{"formula": "SiOCH model surface of methylated a-SiO₂ (2.8 Si-CH₃/nm², 1.4 OH/nm²)", "case": "reaction O-H* + Si(nPr)Cl3 → O-Si(nPr)Cl2* + HCl (Si(nPr)Cl3 = trichloro(propyl)silane), 1.45 nm² cell, gas at 10 Pa", "xc": "transition-state theory on optB88-vdW//r2SCAN+rVV10", "remark": "r2SCAN+rVV10 missed its lab check on sticking probabilities; one patch of a glass that a learned potential made; the slab may have a lower form", "Arrhenius activation energy of the reaction from the adsorbed state (250 °C) [eV]": 1.15, "log10 of the rate constant of the reaction from the adsorbed state in s⁻¹ (250 °C)": -0.1, "log10 of the reverse rate constant in s⁻¹ (250 °C)": -2.7, "log10 of the reaction probability per collision (250 °C)": -9.9}
{"formula": "clean ruthenium (0001) surface", "case": "reaction Ru(C6H6)(chd) → C12H13Ru* + H* (by C-H scission; Ru(C6H6)(chd) = (benzene)(1,3-cyclohexadiene)ruthenium) at a full inhibitor layer of aniline (bound by aniline → C6H6N* + ½ H2; 1.9 per nm²), less one molecule per cell,, 1.57 nm² cell, gas at 10 Pa", "xc": "transition-state theory on r2SCAN+rVV10", "remark": "not checked against measurements; an unconfirmed saddle; with estimated vibrations", "Arrhenius activation energy of the reaction from the adsorbed state (250 °C) [eV]": 0.47, "log10 of the prefactor of the reaction from the adsorbed state in s⁻¹ (250 °C)": 13.1, "log10 of the rate constant of the reaction from the adsorbed state in s⁻¹ (250 °C)": 8.6, "log10 of the reverse rate constant in s⁻¹ (250 °C)": 10.0, "log10 of the reaction probability per collision (250 °C)": 0.0}